{"formula": "Ge6SiC", "sg": "P3m1", "case": "Mn substituting for Si, 1 in 4", "xc": "PBE", "density of states within about 0.4 eV of the Fermi level [states/eV per atom]": 0.161, "spin polarisation near the Fermi level [%]": 22.94, "net spin moment of the cell [μB]": 3.318, "largest spin moment on one atom [μB]": 3.093}
{"formula": "trigonal MgGeNSb", "sg": "P3m1", "case": "neutral N self-interstitial, 36-atom cell, chemical potentials of the pure elements", "xc": "PET-OMAD-S (machine-learned potential)", "formation energy [eV]": 1.04}
{"formula": "orthorhombic NbVO5", "sg": "Pmn21", "case": "(100)-oriented surface, d_slab = 3.7 Å", "xc": "PBE", "theoretical band gap [eV]": 2.37}
{"formula": "CrTaTe4", "sg": "Pmn21", "case": "sheet, 1 layer", "xc": "LDA", "remark": "doubtful: it includes the strain energy of another functional's geometry", "formation energy [eV per atom]": -0.06}